According to CCSD(T)//ωB97X-D3(BJ), the isolated-molecule dissociation Sn(OH)(Me-amd) → Sn(OH) + Me-amd (Me-amd: N,N'-dimethylacetamidinato) (remark: not checked against measurements) has a bond dissociation energy at 0 K of 3.59 eV.
At the B2GP-PLYP-D3(BJ)//ωB97X-D3(BJ) level, TeCl(NiPr2)(g) dissociating to TeCl(g) and NiPr2(g) (remark: not checked against measurements) shows a bond dissociation energy at 0 K of 2.06 eV.
According to r2SCAN-D4//ωB97X-D3(BJ), the gas-phase dissociation Pt(NH2)(acac) → Pt(NH2) + acac (acac: acetylacetonato) (remark: not checked against measurements) has a bond dissociation energy at 0 K of 3.69 eV.
At the ωB97M-V//ωB97X-D3(BJ) level, the gas-phase dissociation ScCp2(SH) → ScCp(SH) + Cp (remark: not checked against measurements) shows a bond dissociation energy at 0 K of 4.31 eV.
At the PBE0-D3(BJ)//ωB97X-D3(BJ) level, the gas-phase dissociation YCl2(NEt2) → YCl2 + NEt2 (remark: not checked against measurements) shows a bond dissociation energy at 0 K of 3.67 eV.
According to r2SCAN-D4//ωB97X-D3(BJ), the gas-phase dissociation Cr(CO)4(NCMe) → Cr(CO)3(NCMe) + CO (NCMe: acetonitrile) (remark: not checked against measurements) has a bond dissociation energy at 0 K of 1.44 eV.
At the PBE0-D3(BJ)//ωB97X-D3(BJ) level, the gas-phase dissociation Te(NH2)(OtBu) → Te(NH2) + OtBu (remark: not checked against measurements) shows a bond dissociation energy at 0 K of 2.26 eV.
According to CCSD(T)//ωB97X-D3(BJ), the gas-phase dissociation GeMe2(CF3) → GeMe(CF3) + CH3 (remark: not checked against measurements) has a bond dissociation energy at 0 K of 2.05 eV.
At the PBE0-D3(BJ)//ωB97X-D3(BJ) level, the gas-phase dissociation Cr(CO)4(SMe2) → Cr(CO)4 + Me2S (remark: not checked against measurements) shows a bond dissociation energy at 0 K of 1.57 eV.
According to PBE0-D3(BJ)//ωB97X-D3(BJ), the gas-phase dissociation ScCl3(NMe3) → ScCl2(NMe3) + Cl (remark: not checked against measurements) has a bond dissociation energy at 0 K of 5.33 eV.
According to B2GP-PLYP-D3(BJ)//ωB97X-D3(BJ), the gas-phase dissociation Cu(nacnac)(PF3) → Cu(nacnac) + PF3 (nacnac: N,N'-dimethyl-2,4-pentanediiminato) (remark: not checked against measurements) has a bond dissociation energy at 0 K of 1.44 eV.
According to CCSD(T)//ωB97X-D3(BJ), BCl3·NC5H5 → BCl2·NC5H5 + Cl, isolated molecules (py: pyridine) (remark: not checked against measurements) has a bond dissociation energy at 0 K of 3.73 eV.